Computed values

optB88-vdW//rev-vdW-DF2 gives CH$_{2}$CCH_ads → CHCCH_ads + H_ads on aluminum-terminated RuAl(100) (remark: the same calculation in rev-vdW-DF2 missed its lab check) an activation energy from the adsorbed reactant of 1.61 eV.
RPBE//rev-vdW-DF2 predicts that the reaction cyclo[C(CH3)(SiH3)CHCHCHCH]* → (MeCp)* + SiH3* on Sc/Si-terminated ScSi(010) (axes c < a < b) (remark: the program warned about an electronic state; it probably has a faster way to split) has an activation energy from the adsorbed reactant of 0.36 eV and an E$_{a}$,app (from the gas-phase reactant) of -0.38 eV.
optB88-vdW//rev-vdW-DF2 gives the reaction CH3CHC* → CH2CHC* + H* on Si-terminated TiSi(210) (axes b < c < a) (remark: the same calculation in rev-vdW-DF2 missed its lab check) an activation energy from the adsorbed reactant of 0.53 eV.
RPBE//rev-vdW-DF2 predicts that the reaction TiCpCl* → TiCl* + (Cp)* on Si-terminated C54-TiSi2(111) precovered with 8.8 Si per nm² (1.36 nm² surface supercell) (remark: the saddle is mainly another motion than the bond's breaking) has an activation energy from the adsorbed reactant of 1.21 eV and a reverse reaction barrier with respect to separately adsorbed products of 0.24 eV.
r2SCAN+rVV10//rev-vdW-DF2 predicts that the reaction SiH3SiH2* → SiH3* + SiH2* on Cu(111) (remark: the same calculation in rev-vdW-DF2 missed its lab check) has an activation energy from the adsorbed reactant of 0.19 eV.
optB88-vdW//rev-vdW-DF2 gives dissociation of adsorbed CH$_{3}$CCH$_{2}$ into CH$_{2}$CCH$_{2}$* and H* on Si-terminated t-WSi$_{2}$(112) (tetragonal) (remark: the same calculation in rev-vdW-DF2 missed its lab check) an activation energy from the adsorbed reactant of 1.26 eV.
r2SCAN+rVV10//rev-vdW-DF2 predicts that the reaction Mo(CH2CHCH2)Cp(CO)* → Mo(CH2CHCH2)(CO)* + (Cp)* on Mo(110) (remark: the same calculation in rev-vdW-DF2 missed its lab check; DFT didn't follow the whole path) has an activation energy from the adsorbed reactant of 1.13 eV.
optB88-vdW//rev-vdW-DF2 predicts that (C2H5)C5H5(a) → (C2H5)C5H4(a) + H(a) on iridium (211) (EtCpH: 1-ethylcyclopentadiene) (remark: the same calculation in rev-vdW-DF2 missed its lab check) has an activation energy from the adsorbed reactant of 0.78 eV and an E$_{a}$,app (from the gas-phase reactant) of -2.62 eV.
r2SCAN+rVV10//rev-vdW-DF2 gives the reaction CoCp(CO)2* → Co(cyclo[CCHCHCHCH])(CO)2* + H* on Si-terminated CoSi2(111) (remark: the same calculation in rev-vdW-DF2 missed its lab check) an activation energy from the adsorbed reactant of 0.64 eV and an E$_{a}$,app (from the gas-phase reactant) of -0.98 eV.
r2SCAN+rVV10//rev-vdW-DF2 predicts that the reaction Ru(Me-amd)(CO)2* → Ru(Me-amd)(CO)* + CO* on Ru(10-15) (Me-amd: N,N'-dimethylacetamidinate) (remark: the same calculation in rev-vdW-DF2 missed its lab check) has an activation energy from the adsorbed reactant of 0.09 eV.
rev-vdW-DF2 gives Al(CH$_{3}$)$_{2}$Cl(ads) → Al(CH$_{3}$)Cl(ads) + CH$_{3}$(ads) on θ-CuAl$_{2}$(001) (Al-terminated, Cu precoverage 21.9 nm⁻²) (1.46 nm² surface supercell) (remark: this method missed its lab check on clean surfaces' barriers; the surface itself rearranges; the layer rearranges into a lower form than its reference; an adsorbed state may be short-lived; it may split as it lands; the layer has a lower arrangement that the search missed; the barrier may be too high, as the path starts above the reactants' lowest state; counts from the reactant's rearranged layer; the top may be too high, as its layer is in a higher form than the reactant's; the layer is metastable) an activation energy from the adsorbed reactant of 0.74 eV.
RPBE//rev-vdW-DF2 gives the dissociation of adsorbed CH$_{3}$N(C)CH$_{2}$CNCH$_{3}$ into adsorbed CH$_{3}$N(C)CH$_{2}$CNCH$_{2}$ and H on Ni(111) an activation energy from the adsorbed reactant of 1.35 eV.
rev-vdW-DF2 gives decomposition of adsorbed SiHCH$_{3}$ to adsorbed CH$_{3}$ and adsorbed SiH on the W(110) surface (remark: this method missed its lab check) an activation energy from the adsorbed reactant of 1.08 eV.
RPBE//rev-vdW-DF2 gives the reaction SiCl2N(CH3)2* → N(CH3)2* + SiCl2* on Si-terminated Mo3Si(110) an activation energy from the adsorbed reactant of 0.58 eV.
optB88-vdW//rev-vdW-DF2 predicts that CH$_{3}$CH(ads) → CH$_{3}$C(ads) + H(ads) on NiSi(111) with mixed Ni/Si termination (remark: the same calculation in rev-vdW-DF2 missed its lab check) has an activation energy from the adsorbed reactant of 1.16 eV.
r2SCAN+rVV10//rev-vdW-DF2 gives the reaction CH$_{2}$NC* → CH$_{2}$* + CN* on Si-terminated IrSi(011) (axes b < a < c) (remark: the same calculation in rev-vdW-DF2 missed its lab check) an activation energy from the adsorbed reactant of 1.45 eV.